* TaNbN2 [Amm2, No. 38], (100) facet, 10.3 Å film: PBE surface energy γ 3.00 J/m2
* Ni2TlS2 [I4/mmm], (100) surface, 7.4 Å film: MACE-MPA-0 (machine-learned potential) surface energy γ 0.12 J/m2
* SiC [Pmma, No. 51], (100) facet, 6.0 Å film: r2SCAN surface energy γ 1.93 J/m2 [experiment: SiC (hexagonal, P63mc): mean surface energy = 3 J/m²]
* Nb2O5 [Pmmn, No. 59], (010) facet, 6.4 Å film: r2SCAN surface energy γ 0.82 J/m2